Simulation summary

Crystal & Case & Functional & Remark & Energy of the segregated solute minus that of the solute on a substitutional site in bulk Cu [eV] \\
\hline
Ga at the fcc Cu Σ9 (221)[1$\bar{1}$0] symmetric tilt GB & substituting for Cu 0.5 Å from the boundary plane, one solute atom per 0.77 nm² & DFT (r2SCAN) & this method missed its lab check & -0.10 \\